DFT results

scalar-relativistic CCSD(T) run on an isolated pair of neutral Be and Lu atoms, lowest electronic state found, relative to the separate atoms (remark: not checked against measurements; less sure, as one determinant describes the pair poorly) finished: interaction energy (1.3 Å apart) = 12.23 eV, interaction energy (1.4 Å apart) = 8.899 eV, interaction energy (1.5 Å apart) = 6.685 eV, interaction energy (1.6 Å apart) = 5.136 eV
DFT (r2SCAN) run on tetragonal LaCu2Si2 (I4/mmm, no. 139), cell and coordinates from the r²SCAN meta-GGA finished: ballistic conductance per area (across the (001) plane) = 0.505 ×10¹⁵ S/m², ballistic conductance per area (across the (100) plane) = 0.480 ×10¹⁵ S/m², ballistic conductance per area (across the (110) plane) = 0.453 ×10¹⁵ S/m², ballistic conductance per area (across the (101) plane) = 0.488 ×10¹⁵ S/m², ballistic conductance per area (across the (111) plane) = 0.464 ×10¹⁵ S/m²
r2SCAN-D4//ωB97X-D3(BJ) run on the gas-phase dissociative electron attachment e⁻ + HOF → OH⁻ + F (remark: not checked against measurements) finished: thermochemical threshold energy at 0 K = 0.38 eV
rev-vdW-DF2//r2SCAN+rVV10 run on rutile SnO2(110) fluorinated to a coverage of 9.3 F atoms/nm², ligand transfer F* + AlCl(CH3)2 → CH3* + AlFCl(CH3), which hands CH3 to a top Sn atom (originally bonded to 5 O and 1 F), simulation cell with a 1.29 nm² cross-section parallel to the surface (remark: not checked against measurements; its electronic state is in doubt; sensitive to the slab's thickness) finished: adsorption energy before reaction (negative if bound) = -1.74 eV
optB86b-vdW on r2SCAN geometries run on ZrC (Fm-3m), Cu on C's site, rich limits set by the pure elements or spontaneous vacancies, ignoring other compounds (remark: not checked against measurements) finished: solution energy (Zr-rich, Cu from bulk Cu) = 1.71 eV, solution energy (C-rich, Cu from bulk Cu) = 2.89 eV
transition-state theory on ωB97M-V//r2SCAN+rVV10 run on OH- and NH-terminated β-Si3N4(0001) (6.0 OH/nm², 6.0 NH/nm²), reaction aniline → NHPh* + H* (by N-H scission, opening one of the surface's Si-N bonds), surface cell area 1.50 nm², p = 10 Pa (remark: r2SCAN+rVV10 missed its lab check on sticking probabilities; the slab has a lower form; with estimated vibrations) finished: log10 of the rate constant of the reaction from the adsorbed state in s⁻¹ (250 °C) = -15.2
optB88-vdW//rev-vdW-DF2 run on N(CH3)2* on the Mo/N-terminated β-Mo2N(001) surface (remark: the same calculation in rev-vdW-DF2 missed its lab check) finished: formation energy (against CH4(g), NH3(g) and H2(g)) = 0.71 eV
ωB97M-V/SMD//B3LYP-D4 with no outer waters run on the aqueous conversion of [Sn(H3SiO4)(H2O)4]⁺ (roughly square pyramidal, singlet, ligand bound by 1 O, protonated at O ×3) to [Sn(H3SiO4)(H2O)2]⁺ (trigonal pyramidal, singlet, ligand bound by 1 O, protonated at O ×3), balanced by liquid water; ligand, in any protonation state: silicate (remark: not checked against measurements) finished: standard Gibbs energy change at 25 °C = -10.0 kJ/mol
r2SCAN + SOC run on MgCu4Sn (F-43m), r2SCAN structure finished: product ρλ of resistivity and mean free path (constant mean free path) = 23.3 ×10⁻¹⁶ Ω m²
r2SCAN+rVV10 run on initially bare Si(111), with adatoms and rest atoms (2×2), after adsorbing 11.7 H per nm², 1.53 nm² cell (remark: a rebuilt layer, which a real surface needn't reach) finished: number of broken back bonds in the cell = 9
rev-vdW-DF2 run on solid Si2H6S (SMILES [SiH3]S[SiH3]), molecular crystal, space group Pbcn, 8 formula units per primitive cell (remark: this method missed its lab check on differences between like compounds) finished: change in zero-point energy on sublimation = -3.8 kJ/mol
PBE0-D3(BJ) run on gas-phase reaction Mn(EtCp)2 + NH3 → Mn(EtCp)(NH2) + EtCpH (remark: a ground state's spin is unsure) finished: magnitude of the transition state's imaginary frequency = 980 cm-1, N-H distance in the transition state (breaking bond) = 1.459 Å, Mn-C distance in the transition state (breaking bond) = 2.974 Å, C-H distance in the transition state (forming bond) = 1.262 Å, Mn-N distance in the transition state (forming bond) = 1.955 Å
ωB97M-V//r2SCAN+rVV10 run on fluorinated monoclinic HfO2(-111) surface at a F coverage of 18.3 nm⁻², reaction Hf* + 4 F* + 3 Hhfac(g) → Hf vacancy + HfF(hfac)3(g) + 3 HF(g) at a top Hf atom (originally bonded to already come out onto the surface, 6.3 Å from its site, and has 6 F), 1.31 nm² supercell with the surface rebuilt (remark: r2SCAN+rVV10 missed its lab check on which materials etch; the surface has many rebuilt forms, and lower ones may exist; the surface is metastable, as it has a lower form) finished: overall reaction energy per atom removed = 2.18 eV
r2SCAN+rVV10 run on wurtzite GaN with Ca on 8.33% of the cation sites and Zr on 8.33% of the cation sites, (0001) film at 0% biaxial strain, one quasi-random Ga40Ca4Zr4N48 cell finished: effective coordination number of N = 3.8, mean bond length of N = 1.970 Å
DFT (r2SCAN) run on non-crystalline InGaZnO4, In atom (bonded to 6 O; 3.23 Å from the defect) at interstitial H (charge -1; as a hydroxyl; nearest metals Ga at 2.6 Å, Zn at 2.6 Å, Zn at 2.8 Å, In at 2.9 Å and In at 3.1 Å) (remark: not checked against measurements; a learned potential made the glass; metals trap two of the electrons, and in HSE06 such forms are almost never as stable as charge +1; without the cell's charged background, about 0.2 eV higher per unit of positive charge; with the core hole its sign may differ) finished: initial-state In 1s binding-energy shift (relative to its element's mean in the defect-free film) = 0.27 eV, initial-state In 1s binding-energy shift (relative to the same atom without the defect) = -0.09 eV
DFT (r2SCAN) run on amorphous In-Sn-Zn oxide (In:Sn:Zn = 3:1:2) (remark: a learned potential made the glass; not checked against measurements) finished: mean electron effective mass = 0.201 m_e, electronic dielectric constant = 4.46, density = 6.55 g/cm³
optB88-vdW//rev-vdW-DF2 run on NCO adsorbed on Cu(111) (remark: the same calculation in rev-vdW-DF2 missed its lab check) finished: formation energy (against NH3(g), CH4(g), H2O(g) and H2(g)) = 2.05 eV
HISS run on SiO2 on Si0.75Ge0.25(001) pseudomorphic to Si, Si dangling bond (backed by two Si and one Ge, a centre of the Pb family) near the interface, 0.9 Å into the Si0.75Ge0.25 from interface 1, total charge +1, reaction: Si-H + H in a bond of the channel → bare Si + H2 (remark: one path at one site in one model; the reactants have a lower arrangement; the same calculation in HSE06 missed its lab check) finished: energy of the initial state relative to the neutral dangling bond alone, H2 in the gas and a hole at the valence edge of Si0.75Ge0.25 = -0.25 eV
r2SCAN+rVV10//rev-vdW-DF2 run on the reaction CH3CH(CH2)OH* → CH3C(CH2)OH* + H* on Mo(110) (remark: not checked against measurements) finished: reaction energy (each species adsorbed separately) = -0.56 eV
ωB97X-D3(BJ) run on gaseous InMe2(nBu)⁻, doublet, anion of: butyldimethylindium finished: Hirshfeld charge on the In atom = 0.10 e, Hirshfeld charge on each methyl ligand = -0.35 e, Hirshfeld charge on the butyl ligand = -0.38 e, Hirshfeld spin population on the In atom = 0.74, Hirshfeld spin population on each methyl ligand = 0.09, Hirshfeld spin population on the butyl ligand = 0.09
scalar-relativistic r2SCAN run on isolated neutral O–Ba atom pair, head-on impact, CM-frame energies, lowest electronic state obtained (remark: not checked against measurements) finished: distance of closest approach (at 1000 eV) = 0.4767 Å, distance of closest approach (at 3000 eV) = 0.3117 Å
r2SCAN + T-matrix and Boltzmann transport run on zinc-blende Ge0.5Si0.5, Fe on the Ge site (FeGe), modeled as ordered, spin-1/2 defects of charge -1 at 1 × 10²⁶ m⁻³, scattering by free carriers omitted (remark: this method missed its lab check on dopants that give free carriers; leaves out scattering by the defect's spin or reorientation; rough, as its electronic state depends on the k-points; the real, disordered material conducts heat much less well) finished: lattice thermal conductivity at 300 K (with only the defect's mass change) = 118 W/(m K), lattice thermal conductivity at 300 K (with only the defect's force-constant change) = 30.2 W/(m K)
ωB97X-D3(BJ) run on gas-phase silyl group transfer between BCl3 and Si2Cl6 producing BCl2SiCl3 and SiCl4 finished: activation entropy at 298 K and 1 bar (from separated reactants, singlet path) = -188.3 J/(mol K), zero-point contribution to the activation enthalpy (from separated reactants, singlet path) = 0.9 kJ/mol
PBEsol (partly with r2SCAN force constants) + T-matrix run on indium arsenide, H interstitial (H_i), q = +1 (remark: not checked against measurements; the defect's scattering is probably a little low; a weak resonance can come from the cell's size; the host's gap nearly or wholly closes in this functional; rough, as an atom is too loosely held to be harmonic) finished: resonant phonon-scattering frequency = 0.96 THz